First-principles data

tungsten diffusion along the Σ=5 (001) twist boundary of face-centred cubic Rh
functional: r²SCAN
remark: this method missed its lab check
activation energy including any defect formation (along [310]): 2.38 eV
activation energy including any defect formation (along [-130]): 2.33 eV
activation energy in the easiest direction minus the bulk's: -1.84 eV
activation energy in the easiest direction minus the bulk's, plus the segregation energy: -2.00 eV

Si diffusion along the Σ19 (116)[1-10] symmetric tilt grain boundary in bcc Mo
functional: GGA-PBEsol
remark: the same calculation in r2SCAN missed its lab check; may depend on the cell's width
activation energy including any defect formation (along [33-1]): 3.83 eV
activation energy in the easiest direction minus the bulk's: -2.56 eV
activation energy in the easiest direction minus the bulk's, plus the segregation energy: -4.08 eV

boron volume diffusion in crystalline fcc copper
functional: GGA-PBEsol
remark: the same calculation in r2SCAN missed its lab check
activation energy including any defect formation: 0.98 eV

aluminum volume diffusion in crystalline fcc iridium
functional: RPBE
remark: the same calculation in r2SCAN missed its lab check
activation energy including any defect formation: 3.85 eV

Cr diffusion along the [1-210] symmetric tilt boundary with a (10-12) boundary plane in hcp Ru
functional: r²SCAN
remark: this method missed its lab check
activation energy including any defect formation (along [1-210]): 3.66 eV
activation energy including any defect formation (along [10-1-1]): 4.12 eV